DFT results

r2SCAN+SOC gives a (010) slab of InAg<sub>2</sub> (Pnma) (d<sub>slab</sub> = 6.3 Å) (remark: doubtful) a density of states within about 0.2 eV of the Fermi level of 0.347 states/eV per atom. rMS-RPBEl predicts that the (101) surface of CaLaCo4P4 (P4/mmm) (14.2 Å film) has a density of states within about 0.2 eV of the Fermi level of 0.498 states/eV per atom, a spin polarisation near the Fermi level of 18.06 % and a largest spin moment on one atom of 0.742 μB. MS0 gives a slab model of the (10-10) surface of PbCuY (ca. 8 Å thick) a density of states within about 0.2 eV of the Fermi level of 0.573 states/eV per atom. DFT-PBEsol gives a (110) slab of BiZnCu (F-43m) (d<sub>slab</sub> = 6.6 Å) a density of states within about 0.2 eV of the Fermi level of 0.335 states/eV per atom.